HSE06 run on low quartz (SiO2), Li interstitial complexed with a Si monovacancy (Li_{i}–V_{Si}), charge -2, spin 1/2, about C1 symmetry, nucleus: Li with 4 O at 1.79 to 1.89 Å, part of the defect, 1.89 Å from the atom with the most spin (remark: HSE06, which gave the structure, may spread the hole too far) finished: smallest-magnitude principal value of the ⁷Li hyperfine tensor = -0.04 MHz, intermediate-magnitude principal component of the ⁷Li HFC tensor = -5.14 MHz, A(⁷Li) principal value (largest in magnitude) = -8.93 MHz